Formula	System	Theory	Remark	Initial-state In 1s binding-energy shift (relative to its element's mean in the defect-free film) [eV]	Initial-state In 1s binding-energy shift (relative to the same atom without the defect) [eV]
amorphous InGaZnO4 of low density (5.24 g/cm³)	In atom (bonded to 5 O; 3.53 Å from the defect) at an O vacancy holding one H (charge +1; as H on metal; the missing O was bonded to 1 In, 1 Ga and 1 Zn; nearest metals Zn at 1.8 Å, In at 2.0 Å, Ga at 2.8 Å, Zn at 3.0 Å and Zn at 3.3 Å)	r2SCAN meta-GGA	not checked against measurements; a learned potential made the glass; the structure isn't a minimum in HSE06; without the cell's charged background, about 0.2 eV higher per unit of positive charge; with the core hole its sign may differ	-0.07	-0.04